Calculated properties

When the C_Al–La_Al complex in α-Al2O3 (No. 167) (charge 0, spin 1/2, about C1 symmetry, nucleus: O with 1 C at 1.34 Å and 2 Al at 1.90 to 2.05 Å, 1.34 Å from the atom with the most spin) is calculated with r2SCAN on HSE06 geometries (remark: in a test radical the isotropic part was over 25% off the all-electron value), the isotropic ¹⁷O hyperfine coupling a is -43.3 MHz and the axial ¹⁷O hyperfine coupling b (A∥ = a + 2b) is -13.6 MHz.

We ran r2SCAN meta-GGA on the Mg_Si–Ti_Si complex in beta-Si3N4 (energetically preferred configuration in each charge state) (remark: not checked against measurements) and found that its relaxation volume (charge -2, Fermi level at the valence band top) is 17.1 Å³, its relaxation volume (charge -2, Fermi level at the conduction band bottom) is 12.5 Å³, its slope of the formation energy with tensile biaxial strain in the (001) plane (charge -2, Fermi level at the valence band top) is -316 meV/%, its slope of the formation energy with tensile strain under uniaxial stress along [100] (charge -2, Fermi level at the valence band top, minimum over orientations) is -112 meV/% and its slope of the formation energy with tensile strain under uniaxial stress along [100] (charge -2, Fermi level at the valence band top, maximum over orientations) is -63 meV/%.

When N_i point defect near the SiO2-on-Si3N4 interface (amorphous SiO2 layer, 1.2 Å away from interface 1, bonded to 1 nitrogen when the charge is +3 and to 3 silicon when it is -3) is calculated with HSE06 hybrid DFT (remark: one site in one model; the defect moves or rebonds away from this site; its depth differs with its charge; this method missed its lab check; includes rebonding), the vertical level above valence band of amorphous Si3N4 (charge +1 to 0) is 2.04 eV, the relaxation energy after the vertical transition (charge +1 to 0) is 1.39 eV, the vertical level above valence band of amorphous Si3N4 (charge 0 to +1) is -0.25 eV, the relaxation energy after the vertical transition (charge 0 to +1) is 0.90 eV and the mass-weighted displacement ΔQ between the charge states (+1/0) is 2.0 amu^½ Å.

We ran r2SCAN molecular dynamics on one impact of a neutral 25 eV Ar atom on α-quartz SiO2(0001) with 9.7 geminal silanols per nm², Cl-substituted at 6.3 OH sites per nm² (incidence along the normal, b = 1.97 Å to Cl at height 2.7 Å above the top and b = 1.32 Å to H at height 1.7 Å above the top, aimed 0.1 Å from the highest Si atom, slab at 0 K, depths referenced to the host's highest atom, positive below, negative above) (remark: one trajectory, not a mean) and found that its distance from the projectile to its nearest atom (at 382.4 fs) is 4.06 Å.

When the gas-phase proton-transfer reaction RhH(CO)4 + CH3SH → Rh(CH3S)(CO)4 + H2 is calculated with r2SCAN-D4 on a saddle from the learned potential OrbMol-v2 (remark: not checked against measurements; DFT didn't confirm this saddle), the transition-state electronic energy relative to the separated reactants (singlet path) is 273.3 kJ/mol.

We ran HSE06 on r2SCAN geometries on the Al vacancy at the perfect basal screw dislocation in AlN (No. 186) (Burgers vector 1/3⟨11-20⟩, line along ⟨11-20⟩, core structure: shuffle set, in the middle of a six-membered ring, one defect per 12.4 Å of line) (remark: not checked against measurements) and found that its transition level above the bulk valence band (+1/0, in the bulk) is 1.02 eV, its transition level above the bulk valence band (0/-1, in the bulk) is 2.04 eV, its transition level above the bulk valence band (-1/-2, in the bulk) is 2.34 eV and its transition level above the bulk valence band (-2/-3, in the bulk) is 2.79 eV.

When the Ga_Si–Te_Si complex in Si (charge 0, spin 1/2, about C3v symmetry, nucleus: Si with 3 Si at 2.33 to 2.34 Å and 1 Te at 2.62 Å, with the most spin, mean of 3 alike) is calculated with PBEsol on HSE06 geometries (remark: the cell is far too small for this state; sensitive to the k-mesh; the isotropic part lacks core polarization), the isotropic ²⁹Si hyperfine coupling a is -6.14 MHz and the axial ²⁹Si hyperfine coupling b (A∥ = a + 2b) is -6.38 MHz.

When the Be_Ga–Mn_Ga complex in GaN (energetically preferred configuration in each charge state) is calculated with HSE06 hybrid DFT (remark: not checked against measurements), the lowest principal value of the elastic dipole (positive if it expands the crystal) (charge 0) is -12.4 eV, the middle principal value of the elastic dipole (positive if it expands the crystal) (charge 0) is -10.1 eV and the highest principal value of the elastic dipole (positive if it expands the crystal) (charge 0) is -5.7 eV.

When the reaction Zr* + 4 F* + 3 H2O(g) → Zr vacancy + ZrF(OH)3(g) + 3 HF(g) at a top Zr atom (originally bonded to 6 F) on beta-ZrF4 (100) (1.54 nm² supercell) is calculated with r2SCAN+rVV10 (remark: this method missed its lab check on which materials etch), the overall reaction energy per atom removed is 5.16 eV.

When the reaction MoO2Cl2 → MoO2Cl* + Cl* (dissociative adsorption) on Mo(110)-(2×1)-O surface (0.5 ML, threefold hollow sites) (1.12 nm² supercell) is calculated with r2SCAN+rVV10 (remark: a structure isn't fully relaxed; its electronic state is in doubt; other bonds change too), the zero-point correction to the activation barrier (from the start of the path) is -0.03 eV.

We ran HSE06 hybrid DFT on In substituting for Hf near the a-HfO2/a-InGaZn4O7 interface (depth 2.0 Å in a-HfO2 from interface 2, CN(O) = 8, EF at the a-InGaZn4O7 VBM, chemical potentials from tetragonal In and hcp Hf) (remark: one site in one model; a hybrid's energy for a metal is a doubtful reference; not checked against measurements) and found that its formation energy (charge +1) is 6.62 eV.

When a short-circuited TiN(111)/Al0.67Sc0.33N(0001)/TiN(111) capacitor with a wurtzite film and Ti-terminated electrodes (8 cation planes thick, ordered alloy with zigzag chains of the rarer cation, rock-salt TiN strained to fit the film, abrupt single-domain model, polarized from bottom to top, with one N vacancy in the layer of cation plane 4 from the bottom, one per 55 Å², neutral cell, planes counted from the interface that the polarization points away from) is calculated with r2SCAN+rVV10 (remark: not checked against measurements; the electrode is strained by up to 5.6%), the mean cation Bader charge in cation plane 7 is 2.22 e and the mean cation Bader charge in cation plane 8 is 1.72 e.

We ran r2SCAN+rVV10 on rock salt ZnO with Li on 16.7% of the cation sites and In on 16.7% of the cation sites (stress-free, one quasi-random Zn32Li8In8O48 cell) and found that its effective coordination number of Zn is 5.8, its mean bond length of Zn is 2.130 Å, its effective coordination number of In is 5.9, its mean bond length of In is 2.160 Å, its effective coordination number of Li is 5.6 and its mean bond length of Li is 2.172 Å.

We ran DFT (PBEsol) on the band of the antisymmetric Hf-O stretch of O bonded to four Hf (mixed with the symmetric Hf-O stretch of OH bonded to two Hf; Hf-O stretch of O bonded to C and Hf; one mode per cell) at the reacting site after the step O-H* + Hf(OMe)4 → O-Hf(OMe)3* + MeOH on hydroxylated (-111) surface of monoclinic HfO2 with 2.3 terminal OH/nm² and 2.3 bridging OH/nm² (1.3 nm² surface cell) (remark: the product may have lower forms) and found that its mean length of the stretching bonds is 2.141 Å.

When Al on the Si site at the (103)[010] symmetric tilt grain boundary in C11b MoSi2 (solute coverage of one atom per 0.99 nm²) is calculated with r2SCAN meta-GGA (remark: not checked against measurements), the segregation energy from a substitutional site in bulk MoSi2 (negative if bound) (most stable site) is -0.42 eV.

We ran r2SCAN meta-GGA on cubic In2O3 (space group Ia-3) in which Nb replaces 1.56% of the In atoms (4.8×10²⁰ cm⁻³) (ordered neutral dopants, site CN = 6 (O neighbors), undoped-host lattice (r2SCAN), site sym. 2, w/o SOC) (remark: the same calculation in HSE06 missed its lab check) and found that its theoretical change in the band gap on doping (between the host-like band edges) is 0.031 eV.

We ran CCSD(T)//PBE0-D3(BJ) on the gas-phase reaction TiCl3(OAc) → TiCl3 + OAc (remark: not checked against measurements; the program warned about an electronic state) and found that its bond dissociation enthalpy at 298 K is 406.7 kJ/mol.

When gaseous TeS (name: tellurium monosulfide) is calculated with G0W0@ωB97X-D3(BJ)//ωB97X-D3(BJ) (remark: not checked against measurements), the binding energy of occupied level 1 (counted from the highest, with levels of like energy grouped) is 8.7 eV, the binding energy of occupied level 2 (counted from the highest, with levels of like energy grouped) is 10.2 eV, the binding energy of occupied level 3 (counted from the highest, with levels of like energy grouped) is 11.6 eV, the binding energy of occupied level 4 (counted from the highest, with levels of like energy grouped) is 11.6 eV, the binding energy of occupied level 5 (counted from the highest, with levels of like energy grouped) is 12.2 eV and the binding energy of occupied level 6 (counted from the highest, with levels of like energy grouped) is 17.2 eV.

We ran r2SCAN+rVV10 on (Zn, Ti)-codoped Al0.67Sc0.33N in the rocksalt structure (2.08% and 2.08% of cation sites, respectively) (σ = 0, single SQS configuration, Al30Sc16TiZnN48) and found that its effective coordination number of Al is 5.8, its mean bond length of Al is 2.070 Å, its effective coordination number of Sc is 5.9, its mean bond length of Sc is 2.163 Å, its effective coordination number of Zn is 5.8 and its mean bond length of Zn is 2.167 Å.

When the point defect Ag_In in InP (total magnetic moment 2 μB for q = 0 and 1 μB for q = -1) is calculated with HSE06 hybrid DFT (remark: from an extrapolated curve; such barriers missed their lab check, and real ones can be far lower), the classical capture barrier from the configuration-coordinate curves (electron capture at charge 0) is 1.44 eV and the classical capture barrier from the configuration-coordinate curves (hole capture at charge -1) is 0.15 eV.

When the point defect Cd_Al in ordered In0.25Al0.75P (No. 215) (ordered alloy) is calculated with r2SCAN meta-GGA, the distance from the Cd atom to its nearest neighbour, P (charge 0) is 2.51 Å, the displacement of the Cd atom from the lattice site (charge 0) is 0.11 Å, the distance from the Cd atom to its nearest neighbour, P (charge -1) is 2.54 Å and the displacement of the Cd atom from the lattice site (charge -1) is 0.01 Å.

When the formation of [Ru(C2O4)3]³⁻ and 2 H2O from [Ru(C2O4)2(H2O)2]⁻ and C2O4²⁻ in water (ligand, in any protonation state: oxalate) is calculated with PBE0-D3(BJ)/SMD//B3LYP-D4 with 12 explicit outer waters (remark: the same calculation in ωB97M-V/SMD missed its lab check; the method's mean absolute error on like measurements is 3.3 log units), the log10 of the binding constant at 25 °C is 1.7.

When the S_N–V_B complex in BN (No. 216) (energetically preferred configuration in each charge state) is calculated with DD-r2SCAN (remark: not checked against measurements), the lowest principal value of the elastic dipole (positive if it expands the crystal) (charge -1, Fermi level at the valence band top) is -4.6 eV, the middle principal value of the elastic dipole (positive if it expands the crystal) (charge -1, Fermi level at the valence band top) is 26.6 eV and the highest principal value of the elastic dipole (positive if it expands the crystal) (charge -1, Fermi level at the valence band top) is 26.6 eV.

When a SnS-type SiGeSeTe monolayer with Si and Se on top and Ge and Te on the bottom (undisplaced configuration, polar-phase lattice constants) is calculated with HSE06 on r2SCAN+rVV10 geometries (remark: not checked against measurements), the energy relative to the polar form is 630.26 meV per 4-atom cell.

We ran r2SCAN meta-GGA on an extra Rh atom in amorphous Ta3N5 (charge +2, mean over cells' lowest sites) (remark: a learned potential made the glass) and found that its Bader charge of Rh is 0.76 e and its net spin moment is 1 μB.

We ran r2SCAN with semicore states on an In atom (bonded to 6 O at 2.11 to 2.36 Å) in amorphous ternary oxide containing indium and gallium in a mole ratio of 2 to 1 (sample 7, generated by quenching, no defect introduced) (remark: such values missed their lab check, which had only other elements; a learned potential made the glass) and found that its quadrupole coupling C_Q of ¹¹⁵In is 255 MHz.

We ran r2SCAN+rVV10 on the reaction Si-O + HBr → Si-Br + H-O of one molecule with one Si-O bond in a-SiO_x with x = 1.75 (simulation cell: Si40O70) (at a single Si–O bond (length 1.64 Å) picked for a low-lying product, the Si attacked having 4 O bonded and the O leaving having 2 Si, angled 128° to the bond, molecule beside it, pre-reaction) (remark: the glass is a bond-switching model) and found that its Bader charge of the attacked Si is 3.26 e, its Bader charge of the leaving O is -1.63 e, its Bader charge of the molecule's Br is -0.15 e and its Bader charge of the transferred H is 0.17 e.

We ran r2SCAN+rVV10 on germanium adatom on a free-standing trigonal-prismatic (2H) MoSe2 monolayer (remark: not checked against measurements) and found that its binding energy of the free neutral atom to the sheet (positive if bound) is 1.24 eV.

When the point defect P_i in TaN (No. 187) (lowest-energy site, kick-out configuration with P on the N site, P coordinated by 1 N and 6 Ta, host N displaced from lattice sites, P from PH3 releasing H2) is calculated with r2SCAN meta-GGA (remark: not checked against measurements; the small cell strains the interstitial, raising its energy), the solution energy (without zero-point energy) is 7.28 eV and the solution energy (with zero-point energy) is 7.13 eV.

We ran HSE06 hybrid DFT on the Zn_Ga–Li_i complex in beta-Ga2O3 (No. 12) (charge +1, spin 1/2, on the Ga site with 4 O at a mean 1.84 Å, about C1 symmetry, nucleus: Ga with 4 O at 1.82 to 1.88 Å, 3.12 Å from the atom with the most spin) (remark: the isotropic part lacks core polarization) and found that its principal ⁶⁹Ga hyperfine value (smallest in size) is -32.0 MHz, its principal ⁶⁹Ga hyperfine value (middle in size) is -33.7 MHz and its principal ⁶⁹Ga hyperfine value (largest in size) is -34.5 MHz.

We ran ωB97M-V//ωB97X-D3(BJ) on the gas-phase dissociation Zr(SiH3)(NMe2)3⁺ → Zr(NMe2)3⁺ + SiH3 (remark: not checked against measurements) and found that its dissociation energy at 0 K is 0.80 eV.

We ran DD-r2SCAN on the Hf_In–V_O complex in bixbyite In2O3 (No. 206) (In site with O coordination number 6 and average bond distance 2.19 Å, supercell moment 0 μB for charge +3, 1 μB for charge +2) (remark: the pair isn't bound at some charges; from an extrapolated curve; such values missed their lab check) and found that its relaxation energy (charge +2, from the geometry of charge +3) is 0.78 eV and its Huang Rhys factor (charge +2, from the geometry of charge +3) is 31.